Computed values

formula & space group & case & functional & remark & result \\
\hline
BN & F-43m, no. 216 & recoiling B atom, E_PKA = 35.7 eV, one run, T = 0 K, 184 atoms, CN = 4 (N), initial velocity along [-1 -0.72 0.65], 11° off the PKA→bonded neighbor vector, impact parameter b = 0.3 Å to N 1.5 Å ahead & r2SCAN meta-GGA & not checked against measurements & maximum potential energy along the trajectory relative to the perfect crystal 26.92 eV \\
4H-SiC:Tl (P63mc, [Tl] = 1.3×10²¹ cm⁻³, 2.78% of Si sites) & - & ordered array of neutral impurities on hexagonal (h) sites, 4 nearest-neighbor C, pure host's r2SCAN lattice, local symmetry 3m, spin-orbit coupling neglected & LAK on r²SCAN geometries & not checked against measurements; another form is close in energy, and other methods may prefer it & host-core-aligned shift of the conduction band minimum (CBM) with doping 0.101 eV; CBM spectral weight 95 %; percentage contribution of thallium to the conduction band minimum (CBM) 1.4 %; conduction-band-edge spin splitting ΔEc (minority − majority) 0.008 eV \\
α-cristobalite SiO2(101) with 4.9 single silanols per nm² & - & etch step (*NH)SiF(CH3)2 + HF(g) + NH3(g) → *NH2 + NH3(g) + SiF2(CH3)2(g) (HF breaking the last Si-N back bond, with NH3 as the proton's relay), 1.63 nm² cell & r²SCAN+rVV10 & not checked against measurements; a proton is already shared or passed in the adsorbed state & co-adsorption energy of the two reactant molecules (negative if bound) -1.68 eV \\
the reaction AlI3* → AlI2* + I* on Al/Rh-terminated RhAl(110) precovered with 4.9 I per nm² & - & 1.01 nm² cell & harmonic transition-state theory on rev-vdW-DF2 & this method missed its lab check on clean surfaces' barriers; the barrier may be too high, as the path starts above the reactants' lowest state; any barrier to entering the layer is left out; no saddle, and the path may rise further; may be too fast, as any rise to the separated fragments isn't counted & base-10 logarithm of the reaction probability per incident gas molecule at 300 °C, if not blocked by the layer -3.2 \\
gas-phase ion-pair formation e⁻ + SiMe3(CH2tBu) → SiMe3⁻ + CH2tBu⁺ (rearranged) + e⁻ & - & - & CCSD(T)//ωB97X-D3(BJ) & not checked against measurements & thermodynamic threshold (T = 0 K) 9.48 eV \\
OH-terminated amorphous InGaZnO4 (6.9 OH nm⁻²) & - & band of the bend of OH bonded to two Zn (the higher in wavenumber of 2 such; one mode per cell) at the reacting site after the step O-H* + O-WF5* → (O)2WF4* + HF (earlier: WF6 binds at O-H and loses F as HF), 1.2 nm² supercell & DFT (PBEsol) & not checked against measurements; one small patch, and a learned potential made the glass; the product may have lower forms; rough, from few k-points & in-plane IR intensity per cell (x + y) 170 km/mol \\
Ti at the Σ7(321)[-111] symmetric tilt GB in fcc Rh & - & replacing Rh, 1.23 solute atoms per nm² & LAK + Landauer transport & the same calculation in r2SCAN missed its lab check on pure metals' clean boundaries; the solute hardly binds there; the solute's site lies off the boundary plane; may not be converged & excess specific resistance relative to the clean boundary 0.031 fΩ m²; RA 0.525 fΩ m²; R̄ 55.0 %; ballistic Landauer conductance per unit area 1.047 ×10¹⁵ S/m² \\
silicon (100) surface in the 2×1 reconstruction with one hydrogen atom at each end of every dimer & - & etch step F2(g) → F (on a further Si) + F (on the site's neighbour Si), with none of the surface's bonds parted (the first reaction of F2 near the Si-Si back bond of (*Si)2(*SiH)SiH; doped with P; P in place of a subsurface Si, two bonds from the site), 1.18 nm² supercell & r²SCAN+rVV10 & not checked against measurements; a state is metallic, and so sensitive to the k-mesh; for very heavy doping, and the dopant's effect is uncertain by about 0.1 eV & ΔE (separated reactants → product) -5.35 eV \\
titanium silicide (TiSi2) & Fddd, no. 70 & free-standing 3.09 nm thick (010) film, thickness of 45 atomic layers, both outermost layers Si, each 0.72 Å from the subsurface Ti layer as cut, lattice parameters ordered a < b < c & PBEsol on rescaled r²SCAN geometries & this method missed its lab check on elements' work functions & work function 4.52 eV \\
reaction AlH2(Cp)* → AlH2* + (Cp)* on Al/Cu-terminated θ-CuAl2(101) & - & - & rev-vdW-DF2 & this method puts whole depositions too far uphill & ΔE of reaction with adsorbates at infinite separation 0.09 eV \\
V_O defect in amorphous In-Sn oxide, In/Sn = 1/1 & - & - & HSE06 (relaxed in HSE06) & a learned potential made the glass; probably too shallow; leaves out levels buried in the valence band; some of its traps are shallow in r2SCAN, and may ionise in a larger cell & site-to-site spread (SD) of the occupied defect Kohn-Sham eigenvalue, charge state 0 0.28 eV \\
gas-phase abstraction Pt(CH3)2(cod) + NH2 → Pt(CH2)(CH3)(cod) + NH3 & - & cod: 1,5-cyclooctadiene & transition-state theory with Eckart tunneling on PW6B95-D3(BJ)//ωB97X-D3(BJ) & not checked against measurements & log10 of the high-pressure-limit rate constant (cm³ molecule⁻¹ s⁻¹) at 100 °C -14.6; log10 of the high-pressure-limit rate constant (cm³ molecule⁻¹ s⁻¹) at 200 °C -14.4; log10 of the high-pressure-limit rate constant (cm³ molecule⁻¹ s⁻¹) at 300 °C -14.2; log10 of the high-pressure-limit rate constant (cm³ molecule⁻¹ s⁻¹) at 400 °C -14.0 \\
rock salt AlN with B on 8.33% of the cation sites and La on 8.33% of the cation sites & - & stress-free, one quasi-random Al40B4La4N48 cell & HSE06 on r²SCAN+rVV10 geometries & not checked against measurements & valence band edge relative to the wurtzite VBM, with levels aligned at the anions -0.12 eV; conduction band minimum relative to that of the wurtzite phase, anion-aligned 0.15 eV \\
an O vacancy near the interface of SiO2 on Si(001) (model 2) & - & 1.4 Å into the Si from interface 1, total charge 0, reaction: Si-Si + H2S → Si-SH + H-Si & r²SCAN+rVV10 & one path at one site in one model; may include a change elsewhere in the stack; not checked against measurements & initial-state energy relative to the isolated neutral site and gas-phase H2S 0.49 eV; ΔETS vs. neutral site + H2S(g) 1.59 eV; energy of the reaction-path end point relative to the neutral site and H2S at infinite separation -0.04 eV \\
transition state for the gas-phase protolysis reaction BHCl2 + H2 → BH2Cl + HCl & - & on the singlet potential energy surface & ωB97X-D3(BJ) & - & length of the forming H–Cl bond 1.50 angstrom; BO_Mayer(H–Cl) of the forming bond 0.50 \\
amorphous Si28B6P4O75 (BPSG, 3 B : 2 P : 14 Si) & - & reaction B-O + CH3OH → B-OCH3 + H-O of one molecule with one B-O bond, for cleavage of one 1.35 Å bond chosen for its low final-state energy, with attack on B bound to 3 O and the leaving O bridging 1 B and 1 Si at 155° & PBE0-D3(BJ) on r²SCAN+rVV10 geometries & barely checked against measurements; the glass is a bond-switching model; probably about 0.2 eV too low, to judge by coupled cluster on molecules; a higher saddle may lie on the way & ΔE‡ (relative to the separated gas molecule and glass) 0.87 eV; activation energy relative to the molecule's lowest-energy state next to the bond 1.54 eV \\
bare GaN(10-10) & - & band of the antisymmetric C-H stretch of CH3 bonded to N (the 2nd highest in wavenumber of 3 such; 12 modes per cell) at the reacting site after the step Hf(NMe2)4 → Hf(NMe2)3* + NMe2*, 1.0 nm² supercell & DFT (PBEsol) & not checked against measurements; the product may have lower forms & IR intensity per cell with the field normal to the surface 56 km/mol \\
fluorinated monoclinic HfO2(-111), with 18.3 F per nm² & - & reaction Hf* + 4 F* + 2 CH3COOH(g) → Hf vacancy + HfF2(CH3COO)2(g) + 2 HF(g) at a top Hf atom (originally bonded to 6 F; already out on the surface, 6.3 Å from its lattice site), in a rebuilt form of the surface, 1.31 nm² cell & RPBE//r²SCAN+rVV10 & r2SCAN+rVV10 missed its lab check on which materials etch; the surface has many rebuilt forms, and lower ones may exist; the surface is metastable, as it has a lower form & net reaction energy per atom removed 1.50 eV \\
zinc-blende GaSb & F-43m & vacancy of Sb, net spin 1 μB at charge 0 and 0 μB at charge -1 & DD-r²SCAN & one charge is never the lowest (negative U); the same atoms are lower as another defect & charge-state transition level (0/−) referenced to the VBM 0.36 eV; charge-state transition level (0/−) under the CBM 0.34 eV \\
first intermediate in the aqueous cleavage of the B-N bond of B(NH2)(OH)-NHB(NH2)2 (a cluster model of boron nitride) by water (helped by H3PO4) & - & 3 further explicit waters, etchant at 1 mol/L, associative path; at this point: adduct & ωB97M-V/SMD//B3LYP-D4 & - & B–N(leaving group) Wiberg bond index 0.83; partial charge on the central B from IAO population analysis 0.84 e; partial charge on the leaving nitrogen from intrinsic atomic orbital analysis -0.84 e \\
Si3H8* → SiH3SiH2* + SiH3* step on Si-terminated tetragonal-phase MoSi2(112) at an Cl pre-coverage of 8.1 nm⁻² & - & 1.24 nm² surface supercell & rev-vdW-DF2 & the layer has a lower arrangement that the search missed; the surface itself rearranges; the layer rearranges into a higher form than its reference, and a lower one may exist; may include a further rebuilding of the surface; DFT didn't follow the whole path & TS bond distance of the cleaving Si–Si bond 2.52 angstrom; ν_imag of the transition state (magnitude, slab frozen) 38 1/cm; q_Bader(ads) at the TS -0.02 e; ZPE correction to Ea,fwd -0.06 eV \\
amorphous In-Ga-Zn oxide (In:Ga:Zn = 5:1:6) & - & Zn atom (bonded to 5 O; 3.38 Å from the defect) at interstitial H (charge -1; as a hydroxyl; nearest metals Zn at 2.4 Å, In at 2.4 Å, Zn at 2.4 Å, In at 2.5 Å and Zn at 2.9 Å) & r2SCAN meta-GGA & not checked against measurements; a learned potential made the glass; the structure isn't a minimum in HSE06; it may ionize in a larger cell; metals trap two of the electrons, and in HSE06 such forms are almost never as stable as charge +1; without the cell's charged background, about 0.2 eV higher per unit of positive charge; with the core hole its sign may differ & initial-state Zn 1s core-level shift (CLS) from the mean Zn binding energy in the defect-free film 0.04 eV; change in the atom's initial-state Zn 1s binding energy on introducing the defect -0.03 eV \\
unsupported (110) nanosheet comprising 4 cationic layers of orthorhombic Pbcn-ZrO2 & - & H2O adsorbed on both surfaces at 2 per 39 Å² each, indexed to lattice parameters 5.0, 5.6 and 5.2 Å & LDA on r²SCAN+rVV10 geometries & the same calculation in r2SCAN+rVV10 missed its lab check; the Pbcn crystal isn't quite a minimum; the bare film is only metastable; it may have no barrier to the lower form; only metastable & binding energy per adsorbed H2O relative to the pristine film (negative for favorable binding) -1.983 eV \\
bare β-Si3N4 (0001) surface & - & C atom (in C5HF6O2; bonded to H and 2 C, and to Si of the surface) of reacted hexafluoroacetylacetone (enol) (split into C5HF6O2 (on N and Si) and H (on N)), areal coverage of 0.67 per square nanometer & HSE06 ΔSCF on r²SCAN+rVV10 geometries & its lab check passed, but had no case like this; the surface is metastable, as it has a lower form; other products may be lower & BE(C 1s) relative to E_vac of the surface prior to adsorption (single-line experimental calibration) 290.30 eV \\
amorphous In-Ga-Zn oxide (In:Ga:Zn = 3:2:1) & - & O atom (bonded to 1 In and 2 Zn; 2.92 Å from the defect) at an O vacancy holding one H (charge -1; as H on metal; the missing O was bonded to 1 In, 1 Ga and 2 Zn; nearest metals Ga at 1.8 Å, Zn at 1.8 Å, In at 2.4 Å, Zn at 2.4 Å and Ga at 2.6 Å) & HSE06 on r²SCAN geometries & such values missed their lab check; a learned potential made the glass; it may ionize in a larger cell; metals trap two of the electrons, and in HSE06 such forms are almost never as stable as charge +1 & ¹⁷O QCC (C_Q) 5.73 MHz \\
amorphous-phase Ru65Zr35 & - & melt-quenched, frozen ions & PBEsol + Kubo-Greenwood & the same calculation in r2SCAN missed its lab check on glasses; a learned potential made the glass & residual resistivity ρ0 128 μΩ-cm \\
In-Ga-Zn oxide (amorphous, 1:2:1 metal atomic ratio) & - & O atom (bonded to 2 In and 1 Ga; 2.93 Å from the defect) at interstitial H (charge -1; as H on metal; nearest metals Ga at 1.5 Å, Ga at 2.6 Å, Ga at 2.8 Å, Ga at 3.4 Å and Zn at 3.4 Å) & LAK on r²SCAN geometries & such values missed their lab check; a learned potential made the glass; usually not the lowest form at this charge; includes a lasting rearrangement of the glass; the sign means little, as η is near 1 & ¹⁷O QCC (C_Q) 3.93 MHz \\
dissociation of Ni(CH2CHCH2)2* into Ni(CH2CHCH2)* and CH2CHCH2* on the Si-terminated NiSi2(111) slab precovered by CH2CHCH2 at 5.2 per nm² & - & 1.15 nm² surface supercell & r²SCAN+rVV10//rev-vdW-DF2 & the same calculation in rev-vdW-DF2 missed its lab check on clean surfaces' barriers; the layer has a lower arrangement that the search missed; the layer rearranges into a higher form than its reference, and a lower one may exist; the search may have missed a lower arrangement of the layer; it binds differently on the clean surface & ΔΔE_TS (covered − clean, each vs. gas phase) 3.01 eV \\
titanium nitride (TiN) & Fm-3m, no. 225 & cleavage through a sheet of Fe on Ti sites in the (100) plane, Fe coverage 2.79 nm⁻², i.e. 1 per 4 surface primitive cells, neutral supercell, 2.12 Å interplanar spacing at the cut, both fracture faces terminated by Ti and N & r2SCAN meta-GGA & not checked against measurements & change in rigid work of separation per Fe atom relative to the pure crystal -0.23 eV; ideal cleavage strength (rigid separation) 30.9 GPa; peak traction change Δσ_max/σ_max,0 relative to the pure crystal -3.6 % \\
an intermediate of the gas-phase oxidative addition NbCp(CO)3 + SiH2Cl2 → NbH(SiHCl2)Cp(CO)3 & - & singlet, with both the old and the new bonds & ωB97X-D3(BJ) & - & Si–H distance (bond broken in the reaction) 1.79 angstrom; MBO of the Si–H bond that breaks in the reaction 0.32; Nb–Si distance (bond formed in the reaction) 2.59 angstrom; Mayer bond order (MBO) of the Nb–Si bond created during the reaction 0.71; Nb–H distance (bond formed in the reaction) 1.81 angstrom; Mayer bond order (MBO) of the Nb–H bond created during the reaction 0.50 \\
O vacancy near the interface of orthorhombic Hf0.5Zr0.5O2(100) on amorphous SiO2 & - & 1.9 Å into the a-SiO2 from interface 1 & HSE06 hybrid DFT & one site in one model; a metastable level; the defect moves or rebonds away from this site; a nearby site is lower; a lower state of another sort isn't counted; this method missed its lab check & thermodynamic transition level (+2/+1) with respect to the valence band maximum of orthorhombic Hf0.5Zr0.5O2 3.71 eV \\
amorphous Ga-Zn mixed oxide with a molar Ga-to-Zn ratio of 1:2 & - & Zn atom (bonded to 4 O; 3.82 Å from the defect) at interstitial H (charge -1; as a hydroxyl; nearest metals Zn at 2.4 Å, Zn at 2.4 Å, Ga at 2.5 Å, Zn at 2.9 Å and Zn at 3.1 Å) & LAK on r²SCAN geometries & such values missed their lab check; a learned potential made the glass; metals trap two of the electrons, and in HSE06 such forms are almost never as stable as charge +1; includes a lasting rearrangement of the glass; the sign means little, as η is near 1 & ⁶⁷Zn quadrupole coupling C_Q (eQV_zz/h) 17.0 MHz \\